When the recoil ejection of I from the surface of Si(100)-(2×1), with one H on each dimer atom, then modified (H replaced by I: 1.7 per nm²) (kick along the outward normal to the I atom, which has 1 I-Si bond to the surface and is outermost, 1.18 nm² cell at 0 K) is calculated with DFT (r2SCAN), the I–Si distance (bond to the surface, before recoil) is 2.48 Å and the initial Bader charge of the I recoil atom is -0.53 e.